{"formula": "TaNb2C3", "sg": "No. 12", "case": "C2/m order", "xc": "DFT-PBE", "volume [Å³ per atom]": 11}
{"formula": "orthorhombic ZnSnN2", "sg": "Pna21", "xc": "PET-OMAD-S (machine-learned potential)", "volume [Å³ per atom]": 13}